Computed values

bare rhodium (111) substrate, band of the antisymmetric Rh-O stretch of O bonded to three Rh (4 modes per cell) at the reacting site after the step O2 → O* + O* (O2 dissociates at its O-O bond), simulation cell of 1.0 nm² by rev-vdW-DF2 (remark: not checked against measurements; the product may have lower forms) -> infrared intensity (per cell, field normal to the surface) 0.0 km/mol
monoclinic ZrO₂, pair made of Ga incorporated on the Zr sublattice and Cl incorporated on the O sublattice, charge -1, spin 1/2, on the O site with 3 Zr at a mean 2.09 Å, about C1 symmetry, nucleus: Ga with 5 O at 1.90 to 2.11 Å and 1 Cl at 2.34 Å, part of the defect, 4.63 Å from the atom with the most spin by DD-PBE0 on HSE06 geometries (remark: this charge is never the stable one; the sign means little, as η is near 1) -> quadrupole coupling eQVzz/h of ⁶⁹Ga -14.4 MHz
Aurivillius-phase SrBi2Ta2O9 [Cmc21], C on Sr's site by DD-RSH-CAM -> transition level above valence band (+2/0) 3.99 eV, transition level below conduction band (+2/0) 0.44 eV
GaAs(110) clean surface, reaction N2H4 → NHNH2* + H* (dissociative adsorption), surface supercell of 1.35 nm² by r²SCAN+rVV10 -> length of the new H-As bond in the product 1.51 Å, length of the new N-Ga bond in the product 1.95 Å
Si(100)-(2×1) passivated with one Br per dimer atom (two per dimer), etch step (*Si)2SiBr2 + H(g) → (*Si)SiHBr2 + *Si• (H• breaking the Si-Si back bond; once the site has reacted with 1 Br2), cell area 1.18 nm² by rev-vdW-DF2//r²SCAN+rVV10 (remark: not checked against measurements; includes the strain of a crowded layer; one ligand starts as a bridge to another atom; other bonds change too) -> reaction energy (from the separated reactants to the product, at the best site found) -2.29 eV
Si(001) with an overlayer of SiO₂, O atom (bonded to 2 Si at 1.63 Å with an angle of 129°; 2.8 Å from the defect's centre; 2.1 Å into the amorphous SiO2 from the interface) at an O dangling bond (backed by one Si) with added OH (charge 0; 3.0 Å into the amorphous SiO2 from the interface) in a stack by HSE06 ΔSCF (remark: atoms' shifts narrowly missed their lab check; one small model of the interface) -> core-level O 1s binding-energy shift (relative to the mean line inside the amorphous SiO2 without the defect) -0.48 eV
rhombohedral Ga₂O₃ [R3̄c, no. 167], corundum structure, (0001)[1̄100] shear, all other stress components relaxed by HSE06 on r²SCAN geometries (remark: the same calculation in r2SCAN missed its lab check; in r2SCAN an instability sets in before the peak) -> ideal shear strength (estimated at r2SCAN's peak strain) 12.5 GPa
cubic Y2O3 [Ia-3], N on O's site next to a vacancy of Y, charge +2, C1 symmetry, local vibrational mode: the 3rd highest of 3 by RPBE at r²SCAN's lattice (remark: its lab check passed, but had no case like this) -> harmonic wavenumber 778 cm-1
elementary step CH₃C(O)CHCHCHCH* + O* → CH₂C(O)CHCHCHCH* + OH* on Pt(111) by optB88-vdW//rev-vdW-DF2 (remark: not checked against measurements) -> reaction energy (each species adsorbed separately) -0.02 eV
elementary step SiH₃CH₃* → CH₃* + SiH₃* on the Si-terminated tetragonal WSi₂(112) slab bearing 6.4 Br per nm², A = 1.24 nm² by RPBE//rev-vdW-DF2 (remark: the layer has a lower arrangement that the search missed; the surface itself rearranges; the layer rearranges into a higher form than its reference, and a lower one may exist; only an estimate, as no saddle converged) -> energy of the transition state relative to the gas-phase reactant 3.66 eV, energy of the transition state less that on the clean surface, both relative to the gas 2.06 eV
amorphous ternary oxide containing indium and zinc in a mole ratio of 1 to 5, O atom (of a hydroxyl; neighbours Zn at 2.01 Å (which has 4 O), Zn at 2.10 Å (5 O), Zn at 2.11 Å (4 O); H at 0.974 Å; 0.97 Å from the defect) at interstitial H (charge -1; as a hydroxyl; nearest metals Zn at 2.4 Å, Zn at 2.4 Å, Zn at 2.6 Å, Zn at 2.8 Å and In at 2.9 Å) by LAK ΔSCF on r²SCAN geometries (remark: a learned potential made the glass; it may ionize in a larger cell; metals trap two of the electrons, and in HSE06 such forms are almost never as stable as charge +1; without the cell's charged background, about 0.2 eV higher per unit of positive charge) -> core-level O 1s binding-energy shift (relative to its element's mean in the defect-free film) 1.88 eV
gas-phase oxidative addition Ru(C2H5)Cp(CO) + HBr → RuH(C2H5)CpBr(CO) by PBE0-D3(BJ)//ωB97X-D3(BJ) (remark: the same calculation in ωB97M-V missed its lab check on transition metals' reaction enthalpies; a species has a lower, rearranged form) -> reaction enthalpy at 298 K -64.5 kJ/mol
rhombohedral Bi₂Se₃ [R3̄m, no. 166], Ti interstitial defect by G₀W₀@r²SCAN + r²SCAN+rVV10 relaxation energies (remark: a lower state may be missing; spin-orbit coupling matters here, and is left out; less sure for a partly filled d or f shell; a charge may not be stable; not converged with the cell's size; not checked against measurements) -> transition level above valence band (+4/+3) 0.36 eV
tetragonal SrTiO₃, Mn incorporated on the Ti sublattice, total magnetic moment 4 μB for q = -1 and 5 μB for q = -2 by hybrid DFT (HSE06) (remark: depends on the cell's size; may include a distortion of the host itself; such energies were too low in their lab check) -> vertical photoionization energy (electron release from charge -2) 1.96 eV, vertical emission energy if radiative (hole capture at charge -2) 1.39 eV
aqueous-phase conversion of [Bi(SO₄)(H₂O)₆]⁺ to [Bi(SO₄)(OH)(H₂O)₅] with release of H⁺, ligand, in any protonation state: sulfate by LC-ωPBE-D3(BJ)/SMD//B3LYP-D4 with no outer waters and a literature proton hydration energy (remark: the same calculation in ωB97M-V/SMD missed its lab check; the method's mean absolute error on like measurements is 4.1 log units) -> pKa at 25 °C 2.8
the aqueous cleavage of the Si-O bond of SiH3-OH by HF, 3 further explicit waters, etchant at 1 mol/L, associative path by DLPNO-CCSD(T)/CBS//B3LYP-D4 plus ωB97M-V/SMD solvation (remark: this method missed its lab check) -> Gibbs energy of the second intermediate relative to the separated reactants (adduct, 25 °C) 6.2 kJ/mol
bare wurtzite ZnO(101̄0), ordered monolayer of the thiol C11H22S (R-SH → RS* + H*, R = undec-10-enyl, H* on a surface anion), 3.98 × 10¹⁴ molecules/cm², 2 per cell by optB88-vdW on rev-vdW-DF2 geometries (remark: not checked against measurements) -> reaction energy per molecule (from the uncoated surface and the gas, negative if favourable) -3.04 eV
adsorbate-free cubic-phase TaN(100) with structural distortion, C atom (bonded to 3 H and N; one of 6 alike) of intact adsorbed SiH(NMe2)3, surface concentration Γ = 0.65 nm⁻² by r²SCAN+rVV10 (remark: the thin slab distorts; the surface is metastable, as it has a lower form) -> shortest bond length C-H 1.09 Å, longest bond length C-H 1.10 Å, bond length C-N 1.45 Å, height above the adsorbate-free surface's top heavy atom 4.2 Å
one Re atom on free-standing monolayer 1H-MoSe2 with O in place of one Se of the upper face, where it lands from above, in a periodic sheet of 81 atoms by HSE06+rVV10 on r²SCAN+rVV10 geometries -> highest filled level relative to the vacuum (on the atom's side) -5.24 eV, lowest empty level relative to the vacuum (on the atom's side) -4.14 eV
gaseous As(OH)(OiPr)2⁺, doublet, cation of: hydroxydiisopropoxyarsine by ωB97X-D3(BJ) -> zero-point energy 5.763 eV
TiN(001)/a-ZrO₂/TiN(001) MIM structure with 5.2 added oxygen atoms per nm², N atom (bonded to 1 N at 1.41 Å and 4 Ti at 2.02 to 2.26 Å; 2.7 Å from the defect's centre; in the electrode's outer plane) at interstitial O (2.3 Å into the electrode from the electrode's outer plane) in a stack by DFT (r2SCAN) (remark: one small model of the interface; includes a wider rearrangement of the stack; atoms move off their sites) -> Bader charge of N (ground state) -1.09 e
amorphous ternary oxide containing indium and gallium in a mole ratio of 1 to 1, O atom (bonded to 3 Ga; 3.69 Å from the defect) at interstitial H (charge -1; as H on metal; nearest metals Ga at 1.7 Å, Ga at 2.0 Å, In at 3.1 Å, In at 3.1 Å and In at 3.3 Å) by DFT (r2SCAN) (remark: such values missed their lab check; a learned potential made the glass; usually not the lowest form at this charge) -> quadrupole coupling C_Q of ¹⁷O 5.03 MHz, field-gradient asymmetry η 0.50
bixbyite In₂O₃ [Ia3̄, no. 206], pair made of a F interstitial defect and Mo incorporated on the In sublattice, charge 0, spin 1, on the In site with 6 O at a mean 2.19 Å, about C1 symmetry, nucleus: Mo with 6 O at 1.96 to 2.17 Å and 1 F at 2.07 Å, part of the defect and with the most spin by hybrid DFT (HSE06) -> net spin on the atom (in its Voronoi cell) 1.653 electrons, net s spin on the atom (in its PAW sphere) 0.007 electrons, net p spin on the atom (in its PAW sphere) 0.001 electrons, net d spin on the atom (in its PAW sphere) 1.502 electrons, net f spin on the atom (in its PAW sphere) 0.002 electrons
wurtzite GaN, pair made of Cd incorporated on the Ga sublattice and Be incorporated on the Ga sublattice, lowest-energy structure taken separately for each charge by DFT (r2SCAN) (remark: the pair may not be bound; not checked against measurements) -> lowest principal value of the elastic dipole (positive if it expands the crystal) (charge -2, Fermi level at the valence band top) 0.1 eV, middle principal value of the elastic dipole (positive if it expands the crystal) (charge -2, Fermi level at the valence band top) 1.1 eV, highest principal value of the elastic dipole (positive if it expands the crystal) (charge -2, Fermi level at the valence band top) 6.0 eV